Computed values

orthorhombic Ti<sub>2</sub>Rh<sub>4</sub>SiGe [No. 65] / SevenNet-0 (machine-learned potential) / formation energy from the elements -0.86 eV/atom
monoclinic Ta-Nb-Ru-Pt compound Ta<sub>2</sub>NbRu<sub>6</sub>Pt<sub>3</sub> [No. 12], at a pressure of 8 GPa / TM / volume per atom 14.3 Å^3/atom
tetragonal Co-Pd-Pt compound Co<sub>2</sub>PdPt<sub>5</sub> [No. 139], ε_[001] = -1.2%, uniaxial / PBEsol / magnetization M 0.72 μB/atom
tetragonal NaIn<sub>3</sub>P<sub>2</sub>Te<sub>2</sub> [No. 115], -2% equibiaxial strain in (001) / r2SCAN / computed E<sub>g</sub> (direct) 0.872 eV